| compound | space group | case | functional | remark | impurity formation energy of Ta with μ_Ta = E_bulk(Ta) [eV] |
|---|---|---|---|---|---|
| titanium nitride Ti2N | P4_2/mnm, #136 | Ta_i | r²SCAN | not checked against measurements; it pushes an atom of Ti off its site | 5.68 |